LAK run on orthorhombic Sr2CuO3 (space group #71), (001) biaxial strain, ε = +1.2% finished: density of states within about 0.2 eV of the Fermi level = 0.114 states/eV per atom
rev-vdW-DF2 run on orthorhombic HfSi (space group #63) finished: density of states within about 0.2 eV of the Fermi level = 0.259 states/eV per atom, mean Fermi velocity = 5.282 10⁵ m/s